DFT results

Task: estimate the r2SCAN result for an undercoordinated C atom substituting for Si in the topmost layer and bonded only to three C near the boundary between SiO<sub>2</sub> and the polar faces of 4H-SiC (model 4) (0.9 Å into the 4H-SiC from interface 1, the Si face, (0001), of 4H-SiC against SiO2, total charge +1, reaction: C-H + H on an anion → bare C + H2) (remark: one path at one site in one model; the reactants have a lower arrangement; the same calculation in HSE06 missed its lab check).
Answer: energy of the initial state relative to the neutral dangling bond alone, H2 in the gas and a hole at the valence edge of 4H-SiC -1.81 eV